Computed values

Calculations on monoclinic titanium vanadium molybdenum silicide TiVMoSi6 [P2] with r²SCAN yield a mean bond length between the V site and its 10 nearest neighbours of 2.609 angstrom.

Calculations on monoclinic Ge2Si4VW2 [C2/m] with r²SCAN yield a mean bond length between the V site and its 10 nearest neighbours of 2.610 angstrom.

Calculations on monoclinic Cr-V-Pt-Cd compound CrVPt2Cd2 [Cm] with GGA-PBE yield a mean bond length between the V site and its 10 nearest neighbours of 2.943 angstrom.